formula & space group & system & functional & remark & result \\
\hline
Nb6Mo5Al & C2/m, No. 12 & - & r2SCAN meta-GGA & - & unit cell dimension a 7.905 Å; unit cell dimension b 13.67 Å; lattice constant c 4.534 Å \\
Ga2AsSb & P1, No. 1 & P_Sb (site 3 of 4), 1 in 8 & r2SCAN meta-GGA & - & unit cell dimension a 4.150 Å; unit cell dimension b 7.164 Å; lattice constant c 14.35 Å; mean dopant–neighbour distance over the 4 closest atoms 2.424 Å; ΔV/V (per-atom volumes) -2.153 % \\
InAl5AsSb5 & P3m1, No. 156 & - & r2SCAN meta-GGA & - & unit cell dimension a 8.726 Å; lattice constant c 21.31 Å \\
Ti2VMoC4 & R3m, No. 160 & - & r2SCAN meta-GGA & - & unit cell dimension a 3.028 Å; lattice constant c 29.78 Å; theoretical density 6.123 g/cm3; mean nearest-neighbour (NN) spacing 2.134 Å; shortest nearest-neighbor distance 2.097 Å \\
majindeite (Mg2Mo3O8) & - & W_Mo, 1 in 6 & DFT (PBEsol) & doubtful: this method may have relaxed the cell to another structure than the given one & unit cell dimension a 5.756 Å; lattice constant c 10.34 Å; mean dopant–neighbour distance over the 6 closest atoms 2.017 Å; ΔV/V (per-atom volumes) 0.270 % \\
SnSi2Ge3 & Pmm2, No. 25 & - & r2SCAN meta-GGA & - & unit cell dimension a 4.049 Å; unit cell dimension b 4.064 Å; lattice constant c 17.27 Å \\
Li10Ga2SeS7 & Cm, No. 8 & close pair & HSE06 hybrid DFT & - & unit cell dimension a 12.56 Å; unit cell dimension b 15.75 Å; lattice constant c 9.295 Å; minimum distance between the two selenium atoms 3.761 Å \\
TiNbGaAl & Pmmm, No. 47 & Mn_Ti, 1 in 8 & r2SCAN meta-GGA & - & unit cell dimension a 3.919 Å; unit cell dimension b 4.002 Å; lattice constant c 4.068 Å; mean dopant–neighbour distance over the 12 closest atoms 2.811 Å; ΔV/V (per-atom volumes) -0.307 % \\
Ti2CoZn & P4/mmm, No. 123 & Au_Zn, 1 in 8 & r2SCAN meta-GGA & - & unit cell dimension a 3.039 Å; lattice constant c 6.270 Å; mean dopant–neighbour distance over the 14 closest atoms 2.900 Å; ΔV/V (per-atom volumes) 3.238 % \\
Y2Pt9Sb & P4/mmm, No. 123 & Lu_Y, 1 in 4 & r2SCAN meta-GGA & - & unit cell dimension a 4.074 Å; lattice constant c 12.21 Å; mean dopant–neighbour distance over the 12 closest atoms 2.879 Å; ΔV/V (per-atom volumes) -0.536 % \\
Sc5CCl8 & C2/m, No. 12 & N_Cl (site 2 of 4), 1 in 16 & r2SCAN meta-GGA & - & unit cell dimension a 17.98 Å; unit cell dimension b 3.527 Å; lattice constant c 12.13 Å; mean dopant–neighbour distance over the 3 closest atoms 1.969 Å; ΔV/V (per-atom volumes) -0.184 % \\
Zr3AlC2 MAX phase & P63/mmc & O substituting for C, 1 in 12 & r2SCAN meta-GGA & - & unit cell dimension a 3.331 Å; lattice constant c 19.82 Å; mean dopant–neighbour distance over the 6 closest atoms 2.346 Å; ΔV/V (per-atom volumes) -0.837 % \\